DFT results

Crystal	Symmetry	Case	Method	Remark	Work function φ [eV]	measured
TiSe	Pnma	(100) surface, 16.0 Å film	RPBE	doubtful: the cells may differ in a second way, such as a distortion that only some of them made, so their differences needn't come from the stated change	4.6	-
Mg2Zn	I4/mmm	(101) surface, 6.2 Å film	DFT-PBE	-	3.6	-
epsilon-FeSi-type nickel monosilicide(001) surface	-	8.9 Å thick film	DFT (r2SCAN)	-	4.8	NiSi (Pnma): work function = 4.82 eV
TaMo	-	thin film exposing the (010) face, ~9 Å thick ({110} of the parent cubic lattice), outermost Ta replaced by Ti	DFT (LDA)	-	4.1	-
MoReS4	Cm	sheet, 3 layers	PBE+D3(BJ)	-	4.4	-
CuBiOTe	P4/nmm	(100) surface, 4.0 Å film	DFT-PBEsol	-	3.8	-
ZrTiN₂(101̄0) surface	R3̄m, no. 166	3.6 Å thick film	DFT-PBE	-	3.7	-
Bi₃SbSe₆	-	neutral vacant bismuth site (site 2 of 3) in a sheet, supercell of 20 atoms	PBE+D3(BJ)	doubtful	6.0	-
W₂MoSi₆(001) surface	C222, no. 21	13.2 Å thick film	vdW-DF-C09	-	4.2	-
PtTe₂ (platinum ditelluride)	-	thin film exposing the (101̄0) face, around 14 Å in thickness	optB88-vdW	-	5.0	-
VSn₄S₁₀	C2/m, no. 12	nanosheet, 2L	DFT (LDA)	doubtful: the cells may differ in a second way, such as a distortion that only some of them made, so their differences needn't come from the stated change	6.1	-
Ta₂NbC₃(101̄0) surface	P3̄m1, no. 164	11.0 Å thick film	DFT-PBE	-	4.2	-
α-tin(110) surface	Fd3̄m, no. 227	18.8 Å thick hydrogen-passivated film	DFT (LDA)	doubtful	4.7	-
IrCu(110) surface	P4/mmm, no. 123	15.0 Å thick film	DFT-PBE	-	5.2	-
CoPt(112̄0) surface	R3̄m, no. 166	8.0 Å thick film	DFT (LDA)	-	5.2	-
RhCo(001) surface	C2/m, no. 12	15.8 Å thick film	DFT (r2SCAN)	-	4.7	-